Computed values

We ran mBJ on In$_3$AlSe$_4$ (No. 121) (remark: doubtful: the k-points may have missed a band edge, or a crossing of bands) and found that its calculated band-gap energy is 0.3 eV.

We ran DFT (PBE) on BaSrHf2O6 (P4/mmm) (+2% (001) biaxial strain, out-of-plane dimension fixed) and found that its calculated band-gap energy is 3.5 eV.

We ran GW (G₀W₀@PBE) on MgZnO$_2$ (No. 115) (-1.5% (001) biaxial strain) and found that its calculated band-gap energy is 3.6 eV. In the lab, Mg0.5Zn0.5O (alloy) shows a band gap of 4.5 eV (film, metastable solid solution).

We ran DFT (PBEsol) on Fe$_2$Pt$_3$Ni$_3$ (No. 115) (-1% (001) biaxial strain) and found that its calculated band-gap energy is 0.0 eV.